First-principles data

formula & system & functional & remark & result \\
\hline
breaking of the Si–O bond (Si(OH)$_{2}$-O in ring Si(OH)$_{2}$O(SiH$_{2}$O)$_{3}$, cluster model of SiO$_{2}$) by HF in aqueous solution & microsolvated by 3 extra waters, 1 mol/L etchant, associative route & PBE0-D3(BJ)/SMD//B3LYP-D4 & this method missed its lab check & Gibbs energy change at 25 °C on going from the separated reactants to transition state 1 (Si-F formation accompanied by 3 H transfers) 61.8 kJ mol⁻¹; ΔG for forming the first intermediate, an adduct, from the separate reactants at 25 °C 24.7 kJ mol⁻¹; relative free energy at 25 °C of the adduct formed as the second intermediate, with the sum of the isolated reactants set to zero 40.6 kJ mol⁻¹; TS3 free energy referenced to the free reactants (H transfer, 25 °C) 45.3 kJ mol⁻¹; Gibbs free energy change for forming the third intermediate (adduct) from the isolated reactants at 25 °C 49.2 kJ mol⁻¹ \\
aqueous-phase hydrolysis of the Si-O linkage by H$_{3}$O⁺ in the Si(CH$_{3}$)(OH)$_{2}$-OSiH$_{3}$ cluster representing a low-κ organosilicate dielectric & microsolvated by 4 extra waters, 1 mol/L etchant, associative route & PBE0-D3(BJ)/SMD//B3LYP-D4 & this method missed its lab check; in ωB97M-V/SMD it lies below a neighboring minimum, so is no barrier from that side; probably too high, as the hydronium must stay beside the bond & Gibbs energy change at 25 °C on going from the separated reactants to transition state 1 (Si-O formation accompanied by 2 H transfers) 77.2 kJ mol⁻¹ \\
cleavage of the Si–Si bond in the Si cluster model SiH$_{2}$F-SiH$_{3}$ by aqueous NH$_{2}$O⁻ & microsolvated by 3 extra waters, 1 mol/L etchant, associative route & DLPNO-CCSD(T)/CBS//B3LYP-D4 plus ωB97M-V/SMD solvation & this method missed its lab check; no saddle was found, so a constrained structure stands in for it & first transition-state free energy referenced to the reactants at infinite separation (silicon–oxygen bond formation, 25 °C) 33.5 kJ mol⁻¹ \\
aqueous Si(OH)$_{3}$-F + H2O reaction (Si-F cleavage) & with 1 more explicit water, in pure H2O, adduct-forming associative path & ωB97M-V/C-PCM//B3LYP-D4 & this method missed its lab check; in ωB97M-V/SMD it lies below a neighboring minimum, so is no barrier from that side & first transition-state free energy referenced to the reactants at infinite separation (silicon–oxygen bond formation, 25 °C) 35.9 kJ mol⁻¹ \\
In-N bond breaking by HCl(aq) in InN modeled as an In(OH)F(H$_{2}$O)-NHIn(OH)$_{2}$(H$_{2}$O) cluster & pathway with the new ligand coordinating to the metal first, 3 additional explicit waters, preformed etchant complex at 1 mol/L & ωB97M-V/C-PCM//B3LYP-D4 & this method missed its lab check; the vibrations don't confirm a saddle; includes the metal's uptake of water; the metal may hold too few waters; forms with a further bridge, which can be much lower, were left out & first transition-state free energy referenced to the reactants at infinite separation (indium–chlorine bond formation, 25 °C) -103.1 kJ mol⁻¹ \\
aqueous cleavage of the Si-O bond of Si(OH)-O at a corner of the cube Si8O12, whose other corners bear H (a cluster model of SiO2) by water (helped by H3PO4) & microsolvated by 3 extra waters, 1 mol/L etchant, associative route & r2SCAN-D4/SMD//B3LYP-D4 & this method missed its lab check; in ωB97M-V/SMD it lies below a neighboring minimum, so is no barrier from that side & Gibbs energy change at 25 °C on going from the separated reactants to transition state 1 (Si-O formation accompanied by 2 H transfers) 73.9 kJ mol⁻¹ \\
Ge–Ge bond scission by OH⁻ in water for the germanium model cluster Ge(GeH$_{3}$)$_{2}$F–GeH$_{3}$ & microsolvated by 3 extra waters, 1 mol/L etchant, associative route & ωB97M-V/SMD//B3LYP-D4 & this method missed its lab check; no saddle was found, so a constrained structure stands in for it & first transition-state free energy referenced to the reactants at infinite separation (germanium–oxygen bond formation, 25 °C) 28.6 kJ mol⁻¹; G$_{rel}$ of the second TS (Ge–Ge bond rupture, 25 °C, zero at the isolated reactants) 72.1 kJ mol⁻¹ \\
Ge-Si bond oxidation by H$_{2}$O$_{2}$(aq) (SiGe under native oxide, cluster model Ge(OSiH$_{3}$)$_{2}$(SiH$_{3}$)-SiH$_{3}$) & 3 additional explicit water molecules, 1 M etchant, stepwise oxidation & PBE0-D3(BJ)/SMD//B3LYP-D4 & this method missed its lab check; in ωB97M-V/SMD it lies below a neighboring minimum, so is no barrier from that side & Gibbs energy change at 25 °C on going from the separated reactants to transition state 1 (Si-O formation accompanied by 2 H transfers) 66.8 kJ mol⁻¹ \\
the aqueous cleavage of the Ta-O bond of TaO(OH)2-OTaO(OH)2 (a cluster model of Ta2O5) by H2O2 (keeping its O-O bond) & 3 further explicit waters, etchant at 1 mol/L, a path on which the metal first binds the new group & r2SCAN-D4/SMD//B3LYP-D4 & this method missed its lab check; includes the metal's uptake of water; the metal may hold too few waters; forms with a further bridge, which can be much lower, were left out & first transition-state free energy referenced to the reactants at infinite separation (tantalum–oxygen bond formation, 25 °C) -59.3 kJ mol⁻¹; ΔG of the first intermediate (bond unbroken, new non-aqua ligand on the metal) vs. separated reactants at 25 °C -92.9 kJ mol⁻¹; Gibbs free energy of TS3 (2 H transfers) relative to the separated reactants at 25 °C -70.2 kJ mol⁻¹ \\
the aqueous cleavage of the Si-H bond of Si(OSiH3)2(SiH3)-H (a cluster model of silicon's native oxide) by NH2O⁻ & 3 further explicit waters, etchant at 1 mol/L, associative path & LC-ωPBE-D3(BJ)/SMD//B3LYP-D4 & this method missed its lab check; no saddle was found, so a constrained structure stands in for it & first transition-state free energy referenced to the reactants at infinite separation (silicon–oxygen bond formation, 25 °C) 29.9 kJ mol⁻¹ \\
the aqueous cleavage of the Si-C bond of SiF3-CH2CH2SiH3 (a cluster model of SiC or SiCO) by OH⁻ & 3 further explicit waters, etchant at 1 mol/L, associative path & LC-ωPBE-D3(BJ)/SMD//B3LYP-D4 & this method missed its lab check; no saddle was found, so a constrained structure stands in for it & Gibbs free energy difference ΔG at 25 °C of transition state 1 (Si-O formation accompanied by H transfer) with respect to the sum of the isolated reactants 39.0 kJ mol⁻¹ \\
Si–N bond-breaking reaction of Si(NH$_{2}$)$_{2}$(OH)-NHSiH$_{3}$ (a cluster representing silicon nitride) with HF and acetic acid in water & associative route in 1 M pre-associated etchant with 3 extra explicit solvent waters & LC-ωPBE-D3(BJ)/SMD//B3LYP-D4 & this method missed its lab check & first transition-state free energy referenced to the reactants at infinite separation (silicon–fluorine bond formation, 25 °C) -3.7 kJ mol⁻¹ \\
the aqueous cleavage of the Si-N bond of Si(NH2)2(OH)-N(SiH3)2 (a cluster model of silicon nitride) by HF with H3PO4 & 3 further explicit waters, etchant at 1 mol/L, its parts already together, associative path & r2SCAN-D4/SMD//B3LYP-D4 & this method missed its lab check; in ωB97M-V/SMD it lies below a neighboring minimum, so is no barrier from that side & first transition-state free energy referenced to the reactants at infinite separation (silicon–oxygen bond formation, 25 °C) -6.7 kJ mol⁻¹ \\
oxidative attack of aqueous HO$_{2}$⁻ on the Si–Ge bond of the Si(OH)$_{3}$–Ge(GeH$_{3}$)$_{3}$ cluster model of SiGe & 3 additional explicit water molecules, 1 M etchant, stepwise oxidation & PBE0-D3(BJ)/SMD//B3LYP-D4 & this method missed its lab check & first transition-state free energy referenced to the reactants at infinite separation (silicon–oxygen bond formation, 25 °C) 17.6 kJ mol⁻¹; free energy of the adduct intermediate relative to the isolated reactants at 25 °C 0.4 kJ mol⁻¹; TS2 free energy at 25 °C referenced to infinitely separated reactants (Ge-O bond making, Si-Ge and O-O bond breaking, H transfer) 1.2 kJ mol⁻¹; G$_{rel}$ of the product complex (25 °C, reference: infinitely separated reactants) -436.8 kJ mol⁻¹ \\
the aqueous cleavage of the Hf-O bond of Hf(OH)3-OHf(OH)3 (a cluster model of HfO2) by acetic acid & 3 further explicit waters, etchant at 1 mol/L, a path on which the metal first binds the new group & LC-ωPBE-D3(BJ)/SMD//B3LYP-D4 & this method missed its lab check; includes the metal's uptake of water; the metal may hold too few waters; forms with a further bridge, which can be much lower, were left out & first transition-state free energy referenced to the reactants at infinite separation (hafnium–oxygen bond formation, 25 °C) -83.5 kJ mol⁻¹ \\
the aqueous oxidation of the In-As bond of In(OH)2(H2O)-AsH2 (a cluster model of InAs) by H2O2 & 4 further explicit waters, etchant at 1 mol/L, multistep oxidation & ωB97M-V/SMD//B3LYP-D4 & this method missed its lab check; probably too high, as this functional overestimates saddles with a long O-O bond; includes the metal's uptake of water; the metal may hold too few waters & free energy of the first TS referenced to the isolated reactants, As-O forming, O-O breaking, 2 H transferred, T = 25 °C 102.8 kJ mol⁻¹ \\